When tarapacaite (K$_{2}$CrO$_{4}$) is calculated with r²SCAN+rVV10, the maximum Gamma-point phonon wavenumber with the LO-TO correction is 992 cm-1. We ran r²SCAN+D4 on zinc-blende CuCl (space group F-43m) and found that its maximum Gamma-point phonon wavenumber with the LO-TO correction is 200 cm-1 and its ω$_{LO}$(Γ) is 200 cm-1. When CuCl (F-43m) is measured, the zone-centre LO phonon is 220 cm⁻¹. When 1T-TiSe$_{2}$ is calculated with r²SCAN+rVV10, harmonic (remark: the same as without the splitting, since it is a metal in r²SCAN+rVV10), the maximum Gamma-point phonon wavenumber with the LO-TO correction is 303 cm-1. When corundum-type Mg4Ta2O9 (space group P-3c1) is calculated with PBEsol, the maximum Gamma-point phonon wavenumber with the LO-TO correction is 801 cm-1. When cubic diamond (C) is calculated with vdW-DF2 (remark: the same as without the splitting, since it has no polar mode), the maximum Gamma-point phonon wavenumber with the LO-TO correction is 1259 cm-1. As measured, C (Fd-3m) has a zone-centre LO phonon of 39.96 THz (diamond). When strontium hexaferrite (SrFe$_{12}$O$_{19}$) is calculated with r²SCAN+U, harmonic (remark: with Born charges and ε∞ in PBEsol+U), the maximum Gamma-point phonon wavenumber with the LO-TO correction is 730 cm-1. We ran RPBE on Cs$_{2}$HfF$_{6}$ (space group P$\bar{3}$m1) and found that its maximum Gamma-point phonon wavenumber with the LO-TO correction is 539 cm-1. When spinel ZnCo$_{2}$O$_{4}$ is calculated with r²SCAN+D3, the maximum Gamma-point phonon wavenumber with the LO-TO correction is 732 cm-1. When YbTe (space group Fm$\bar{3}$m) is calculated with rVV10 (remark: the same as without the splitting, since it is a metal in rVV10), the maximum Gamma-point phonon wavenumber with the LO-TO correction is 113 cm-1. Experimentally, it has a zone-centre LO phonon of 145 cm⁻¹ (IR). When B1 RbI is calculated with PBEsol, the maximum Gamma-point phonon wavenumber with the LO-TO correction is 100 cm-1 and the ω$_{LO}$(Γ) is 100 cm-1. Experiment gives it a zone-centre LO phonon of 106 cm⁻¹ (at 77 or 295 K). We ran r²SCAN+U on KV$_{4}$O$_{10}$ (space group Cmcm) (remark: the same as without the splitting, since it is a metal in r²SCAN+U) and found that its maximum Gamma-point phonon wavenumber with the LO-TO correction is 1078 cm-1. We ran PBE on ZnAl$_{2}$O$_{4}$ spinel and found that its maximum Gamma-point phonon wavenumber with the LO-TO correction is 787 cm-1.